At the r2SCAN level, the (001) surface of CaSc4Rh5 (P4/mmm) shows a surface energy γ of 1.15 J m⁻². At the PBEsol level, the (10-12) surface of ZrAuGa (P-6m2) shows a surface energy γ of 1.63 J m⁻². According to r2SCAN, TiW3P4(30-31) surface (P-6m2, #187) has a surface energy γ of 2.26 J m⁻². At the r2SCAN level, YGaTeO6(10-11) surface (P-31c, #163) (remark: may be polar) shows a surface energy γ of 1.44 J m⁻². According to r2SCAN, double perovskite Ba2ZnWO6(1 0 0) surface has a surface energy γ of 1.16 J m⁻². According to r2SCAN+rVV10, ZrZn(1 0 0) surface (Pm-3m, #221) has a surface energy γ of 2.21 J m⁻². At the r2SCAN level, Ga2GeO5(0 0 1) surface (I41/amd, #141) shows a surface energy γ of 0.92 J m⁻². According to r2SCAN, CaLaMgTaO6(1 1 1) surface (Pc, #7) has a surface energy γ of 1.42 J m⁻². At the r2SCAN level, AgAsSe(1 0 0) surface (Pnma, #62) shows a surface energy γ of 0.24 J m⁻². According to r2SCAN, the (22-1) surface of Cs3BAs2 (C2/c) has a surface energy γ of 0.19 J m⁻². At the r2SCAN level, CaPbTe2(1 0 0) surface (P4/mmm, #123) shows a surface energy γ of 0.41 J m⁻². At the r2SCAN level, HgZn3Se4(0 1 0) surface (Pmn21, #31) shows a surface energy γ of 0.29 J m⁻². At the r2SCAN level, Cs2BeO2(0 1 0) surface (P21/c, #14) shows a surface energy γ of 0.20 J m⁻². At the r2SCAN level, the (331) surface of Ca2Ta2O7 (Fd-3m) (remark: may be polar) shows a surface energy γ of 1.58 J m⁻². At the r2SCAN level, TiMo7(1 0 2) surface (P4/mmm, #123) shows a surface energy γ of 3.13 J m⁻². According to r2SCAN, HfNbFe4(3 1 1) surface (F-43m, #216) has a surface energy γ of 2.64 J m⁻². According to r2SCAN, PdCu4(0 0 1) surface (Cmmm, #65) has a surface energy γ of 1.76 J m⁻². According to r2SCAN+rVV10, the (101) surface of Hf2Si (I4/mcm) has a surface energy γ of 2.57 J m⁻². According to r2SCAN, the (310) surface of cubic perovskite SrNbO3 (Pm-3m) has a surface energy γ of 1.33 J m⁻². According to r2SCAN, SrIrIn4(2 1 1) surface (Pmma, #51) has a surface energy γ of 0.85 J m⁻². According to r2SCAN+rVV10, Sr2AlSbO6(1 0 0) surface (I4/m, #87) has a surface energy γ of 1.85 J m⁻². At the r2SCAN level, the (211) surface of Hf2Ni (I4/mcm) (no spin) shows a surface energy γ of 2.02 J m⁻². According to r2SCAN, NbRhSb(1 0 0) surface (Pnma, #62) has a surface energy γ of 0.93 J m⁻². According to r2SCAN+rVV10, the (11-1) surface of Ag2ZrF7 (C2/c) has a surface energy γ of 0.60 J m⁻². According to r2SCAN+rVV10, the (110) surface of Ga2TeSe2 (I41md) has a surface energy γ of 0.53 J m⁻². At the r2SCAN level, Sr2EuSbO6(1 1 -1) surface (P21/c, #14) shows a surface energy γ of 1.15 J m⁻². According to r2SCAN, Sr6Fe(CN2)2N3(0 1 1) surface (P21212, #18) has a surface energy γ of 0.77 J m⁻². According to r2SCAN, BiSc3Te2(1 0 5) surface (Immm, #71) has a surface energy γ of 0.52 J m⁻². At the r2SCAN level, the (110) surface of Sr2FeO4 (I4/mmm) shows a surface energy γ of 0.82 J m⁻². At the r2SCAN level, the (111) surface of InGa3N4 (P-43m) (remark: may be polar) shows a surface energy γ of 2.06 J m⁻². At the r2SCAN level, the (102) surface of ThCr2Si2-type SrPd2Sb2 (I4/mmm) shows a surface energy γ of 0.63 J m⁻². According to r2SCAN, the (10-17) surface of Sc2Ni4Ga3 (R-3m) has a surface energy γ of 1.47 J m⁻².